First-principles data

Task: estimate the r²SCAN+U result for FeTi2O5 in Cmcm (remark: without scattering by spins).
Answer: lattice thermal conductivity along a at 300 K by the Boltzmann equation in r2SCAN+U 8.33 W/(m K), lattice thermal conductivity along b at 300 K by the Boltzmann equation in r2SCAN+U 7.46 W/(m K), lattice thermal conductivity along c at 300 K by the Boltzmann equation in r2SCAN+U 7.43 W/(m K) and lattice thermal conductivity in its best direction at 300 K by the Boltzmann equation in r2SCAN+U 8.33 W/(m K)

Q: What does r²SCAN+U give for rock-salt MnO (remark: without scattering by spins)?
A: The lattice thermal conductivity along a at 300 K by the Boltzmann equation in r2SCAN+U is 14.55 W/(m K), the lattice thermal conductivity along b at 300 K by the Boltzmann equation in r2SCAN+U is 14.55 W/(m K), the lattice thermal conductivity along c at 300 K by the Boltzmann equation in r2SCAN+U is 14.55 W/(m K), the lattice thermal conductivity in its best direction at 300 K by the Boltzmann equation in r2SCAN+U is 14.55 W/(m K) and the mean lattice thermal conductivity with one isotope of each element at 300 K by the Boltzmann equation in r2SCAN+U is 14.55 W/(m K).
Experimentally, MnO (Fm-3m) has a thermal conductivity of 11 W/(m K) (298 K).

Q: What does r²SCAN+U give for wolframite-type MnMoO4 in P2/c (remark: without scattering by spins)?
A: The lattice thermal conductivity along a at 300 K by the Boltzmann equation in r2SCAN+U is 4.50 W/(m K), the lattice thermal conductivity along b at 300 K by the Boltzmann equation in r2SCAN+U is 2.72 W/(m K), the lattice thermal conductivity along c at 300 K by the Boltzmann equation in r2SCAN+U is 7.06 W/(m K), the lattice thermal conductivity in its best direction at 300 K by the Boltzmann equation in r2SCAN+U is 7.13 W/(m K) and the mean lattice thermal conductivity with one isotope of each element at 300 K by the Boltzmann equation in r2SCAN+U is 4.80 W/(m K).

Q: What does r²SCAN+U give for Cr5P4O16 in P-1, no. 2 (remark: without scattering by spins)?
A: The lattice thermal conductivity along a at 300 K by the Boltzmann equation in r2SCAN+U is 3.30 W/(m K), the lattice thermal conductivity along b at 300 K by the Boltzmann equation in r2SCAN+U is 3.69 W/(m K), the lattice thermal conductivity along c at 300 K by the Boltzmann equation in r2SCAN+U is 3.06 W/(m K), the lattice thermal conductivity in its best direction at 300 K by the Boltzmann equation in r2SCAN+U is 4.08 W/(m K) and the mean lattice thermal conductivity with one isotope of each element at 300 K by the Boltzmann equation in r2SCAN+U is 3.45 W/(m K).

Task: estimate the r²SCAN+U+rVV10 result for V3Ca2O8 in C2/m, no. 12 (remark: without scattering by spins).
Answer: lattice thermal conductivity along a at 300 K by the Boltzmann equation in r2SCAN+U 6.09 W/(m K), lattice thermal conductivity along b at 300 K by the Boltzmann equation in r2SCAN+U 6.22 W/(m K), lattice thermal conductivity along c at 300 K by the Boltzmann equation in r2SCAN+U 6.98 W/(m K), mean lattice thermal conductivity with one isotope of each element at 300 K by the Boltzmann equation in r2SCAN+U 6.51 W/(m K) and lattice thermal conductivity in its best direction at 300 K by the Boltzmann equation in r2SCAN+U 7.20 W/(m K)

Task: estimate the r²SCAN+U+rVV10 result for TiSiO3 in C2/m, no. 12 (remark: without scattering by spins).
Answer: lattice thermal conductivity along a at 300 K by the Boltzmann equation in r2SCAN+U 23.43 W/(m K), lattice thermal conductivity along b at 300 K by the Boltzmann equation in r2SCAN+U 20.98 W/(m K), lattice thermal conductivity along c at 300 K by the Boltzmann equation in r2SCAN+U 18.82 W/(m K), mean lattice thermal conductivity with one isotope of each element at 300 K by the Boltzmann equation in r2SCAN+U 21.30 W/(m K) and lattice thermal conductivity in its best direction at 300 K by the Boltzmann equation in r2SCAN+U 23.44 W/(m K)

Q: What does r²SCAN+U give for MnMg14CaO16 in P4/mmm, no. 123 (remark: without scattering by spins)?
A: The lattice thermal conductivity along a at 300 K by the Boltzmann equation in r2SCAN+U is 18.75 W/(m K), the lattice thermal conductivity along b at 300 K by the Boltzmann equation in r2SCAN+U is 18.75 W/(m K), the lattice thermal conductivity along c at 300 K by the Boltzmann equation in r2SCAN+U is 19.56 W/(m K), the lattice thermal conductivity in its best direction at 300 K by the Boltzmann equation in r2SCAN+U is 19.56 W/(m K) and the mean lattice thermal conductivity with one isotope of each element at 300 K by the Boltzmann equation in r2SCAN+U is 19.47 W/(m K).

Task: estimate the r²SCAN+U result for ZnNiSi2O6 in C2/c (remark: without scattering by spins).
Answer: lattice thermal conductivity along a at 300 K by the Boltzmann equation in r2SCAN+U 5.50 W/(m K), lattice thermal conductivity along b at 300 K by the Boltzmann equation in r2SCAN+U 5.54 W/(m K), lattice thermal conductivity along c at 300 K by the Boltzmann equation in r2SCAN+U 10.03 W/(m K), lattice thermal conductivity in its best direction at 300 K by the Boltzmann equation in r2SCAN+U 10.79 W/(m K) and mean lattice thermal conductivity with one isotope of each element at 300 K by the Boltzmann equation in r2SCAN+U 7.35 W/(m K)

Q: What does r²SCAN+U give for CrAl3Zn2O8 in R-3m, no. 166 (remark: without scattering by spins)?
A: The lattice thermal conductivity along a at 300 K by the Boltzmann equation in r2SCAN+U is 30.24 W/(m K), the lattice thermal conductivity along b at 300 K by the Boltzmann equation in r2SCAN+U is 30.24 W/(m K), the lattice thermal conductivity along c at 300 K by the Boltzmann equation in r2SCAN+U is 34.70 W/(m K), the lattice thermal conductivity in its best direction at 300 K by the Boltzmann equation in r2SCAN+U is 34.70 W/(m K) and the mean lattice thermal conductivity with one isotope of each element at 300 K by the Boltzmann equation in r2SCAN+U is 32.78 W/(m K).

Q: What does r²SCAN+U give for CeMnTeO6 in P-31c (remark: without scattering by spins)?
A: The lattice thermal conductivity along a at 300 K by the Boltzmann equation in r2SCAN+U is 5.29 W/(m K), the lattice thermal conductivity along b at 300 K by the Boltzmann equation in r2SCAN+U is 5.29 W/(m K), the lattice thermal conductivity along c at 300 K by the Boltzmann equation in r2SCAN+U is 5.24 W/(m K), the lattice thermal conductivity in its best direction at 300 K by the Boltzmann equation in r2SCAN+U is 5.29 W/(m K) and the mean lattice thermal conductivity with one isotope of each element at 300 K by the Boltzmann equation in r2SCAN+U is 5.29 W/(m K).

Task: estimate the r²SCAN+U result for VAuO4 in P-1, no. 2.
Answer: lattice thermal conductivity along a at 300 K by the Boltzmann equation in r2SCAN+U 8.14 W/(m K), lattice thermal conductivity along b at 300 K by the Boltzmann equation in r2SCAN+U 9.76 W/(m K), lattice thermal conductivity along c at 300 K by the Boltzmann equation in r2SCAN+U 8.65 W/(m K), lattice thermal conductivity in its best direction at 300 K by the Boltzmann equation in r2SCAN+U 13.10 W/(m K), free path beyond which half of the heat is carried at 300 K by the Boltzmann equation in r2SCAN+U 64.7 nm and mean lattice thermal conductivity with one isotope of each element at 300 K by the Boltzmann equation in r2SCAN+U 9.71 W/(m K)

Q: What does r²SCAN+U give for CaCu3O4 in Pm-3n (remark: without scattering by spins)?
A: The lattice thermal conductivity along a at 300 K by the Boltzmann equation in r2SCAN+U is 17.40 W/(m K), the lattice thermal conductivity along b at 300 K by the Boltzmann equation in r2SCAN+U is 17.40 W/(m K), the lattice thermal conductivity along c at 300 K by the Boltzmann equation in r2SCAN+U is 17.40 W/(m K), the lattice thermal conductivity in its best direction at 300 K by the Boltzmann equation in r2SCAN+U is 17.40 W/(m K) and the mean lattice thermal conductivity with one isotope of each element at 300 K by the Boltzmann equation in r2SCAN+U is 17.88 W/(m K).

Task: estimate the r²SCAN+U result for V2CoMg2O8 in Cmce, no. 64 (remark: without scattering by spins).
Answer: lattice thermal conductivity along a at 300 K by the Boltzmann equation in r2SCAN+U 8.28 W/(m K), lattice thermal conductivity along b at 300 K by the Boltzmann equation in r2SCAN+U 7.14 W/(m K), lattice thermal conductivity along c at 300 K by the Boltzmann equation in r2SCAN+U 8.37 W/(m K), lattice thermal conductivity in its best direction at 300 K by the Boltzmann equation in r2SCAN+U 8.37 W/(m K) and mean lattice thermal conductivity with one isotope of each element at 300 K by the Boltzmann equation in r2SCAN+U 7.95 W/(m K)

Q: What does r²SCAN+U give for Li4Fe(P3O9)2·4H2O in P-1, no. 2 (remark: without scattering by spins)?
A: The lattice thermal conductivity along a at 300 K by the Boltzmann equation in r2SCAN+U is 1.63 W/(m K), the lattice thermal conductivity along b at 300 K by the Boltzmann equation in r2SCAN+U is 1.80 W/(m K), the lattice thermal conductivity along c at 300 K by the Boltzmann equation in r2SCAN+U is 1.64 W/(m K), the lattice thermal conductivity in its best direction at 300 K by the Boltzmann equation in r2SCAN+U is 1.95 W/(m K) and the mean lattice thermal conductivity with one isotope of each element at 300 K by the Boltzmann equation in r2SCAN+U is 1.73 W/(m K).

Task: estimate the r²SCAN+U result for V2SiO4 in Fd-3m (remark: without scattering by spins).
Answer: lattice thermal conductivity along a at 300 K by the Boltzmann equation in r2SCAN+U 39.59 W/(m K), lattice thermal conductivity along b at 300 K by the Boltzmann equation in r2SCAN+U 39.59 W/(m K), lattice thermal conductivity along c at 300 K by the Boltzmann equation in r2SCAN+U 39.59 W/(m K), lattice thermal conductivity in its best direction at 300 K by the Boltzmann equation in r2SCAN+U 39.59 W/(m K) and mean lattice thermal conductivity with one isotope of each element at 300 K by the Boltzmann equation in r2SCAN+U 39.70 W/(m K)

Task: estimate the r²SCAN+U+rVV10 result for Mo2MgO4 in Fd-3m, no. 227 (remark: without scattering by spins).
Answer: lattice thermal conductivity along a at 300 K by the Boltzmann equation in r2SCAN+U 29.27 W/(m K), lattice thermal conductivity along b at 300 K by the Boltzmann equation in r2SCAN+U 29.27 W/(m K), lattice thermal conductivity along c at 300 K by the Boltzmann equation in r2SCAN+U 29.27 W/(m K), mean lattice thermal conductivity with one isotope of each element at 300 K by the Boltzmann equation in r2SCAN+U 31.35 W/(m K) and lattice thermal conductivity in its best direction at 300 K by the Boltzmann equation in r2SCAN+U 29.27 W/(m K)